Simulation summary

formula  space group  method  onset of direct absorption at 1 per μm [eV]  calculated onset above band gap [eV]  onset of direct absorption at 10 per μm [eV]  direct absorption at 589 nm [per μm]  efficiency of an ideal solar cell 0.5 μm thick by direct absorption [%]
CrPbKCl6  P312, no. 149  r2SCAN+U+rVV10 shifted to the HSE06 gap  3.51  0.12  4.79  0.00  0.5
Sr7SnB6O18  R-3, no. 148  r2SCAN shifted to the HSE06 gap  6.19  0.49  7.13  0.00  0.0
KLiGeO3  Cmcm  r2SCAN shifted to the HSE06 gap  5.60  0.23  6.58  0.00  0.0
FeMgBaF7  P21/c, no. 14  r2SCAN+U shifted to the HSE06 gap  5.38  0.07  6.31  0.00  0.0
C26H26Br2O2P2  P-1, no. 2  r2SCAN+rVV10 shifted to the HSE06 gap  4.41  0.11  5.23  0.00  0.0
HfRb2Br2Cl4  I4/mmm, no. 139  r2SCAN+rVV10 shifted to the HSE06 gap  4.97  0.18  5.14  0.00  0.0
TlNbV2O8  Pnma  r2SCAN shifted to the HSE06 gap  3.73  0.10  3.98  0.00  0.5
Ba3RbSbO6  R-3c, no. 167  r2SCAN shifted to the HSE06 gap  4.48  0.21  5.39  0.00  0.0
NiCu2SiO5  C2/m, no. 12  r2SCAN+U shifted to the HSE06 gap  3.60  0.06  3.86  0.00  0.8
V2PtCaO8  P-3m1, no. 164  r2SCAN shifted to the HSE06 gap  3.54  0.15  3.55  0.00  1.0
LiNaRb2S2  Ibam, no. 72  r2SCAN+rVV10 shifted to the HSE06 gap  3.79  0.11  4.50  0.00  0.3
TiSrF5  C2/c, no. 15  r2SCAN+U shifted to the HSE06 gap  4.23  0.68  7.66  0.00  0.1